transition-state theory on ωB97M-V//r²SCAN+rVV10 predicts that tetrakis(dimethylamido)hafnium adsorbed on a full inhibitor layer of (dimethylamino)trimethylsilane (bound by SiMe3(NMe2) + H* → SiC3H9* + C2H7N; 0.7 per nm²) on methylated amorphous SiO2 (a model of SiOCH), with 2.8 Si-CH3 and 1.4 OH per nm² (1.45 nm² cell, gas at 10 Pa) (remark: not checked against measurements; one patch of a glass that a learned potential made; the slab may have a lower form; with estimated vibrations) has a log10(θ) at adsorption-desorption equilibrium for the intact molecule, 250 °C, reactions ignored of -6.9.